DFT results

formula & system & functional & remark & result \\
\hline
BaZrO$_3$ perovskite & (001) film at +3% biaxial strain, space group Ima2, pseudocubic axes a ≤ b & GGA-PBEsol & not checked against measurements & unit cell parameter a 4.303 angstrom; unit cell parameter b 4.303 angstrom; c 4.107 angstrom; formula unit volume V$_{fu}$ 76.06 Å³; mean octahedron–anion–octahedron bond angle 171.0 ° \\
polar orthorhombic (Pca21) ZrO2 with Gd on 3.12% of the cation sites and Ta on 3.12% of the cation sites & stress-free, one quasi-random Zr30GdTaO64 cell & GGA-PBEsol & not checked against measurements & a lattice parameter 5.262 angstrom; b-axis lattice parameter 5.058 angstrom; lattice parameter c 5.078 angstrom \\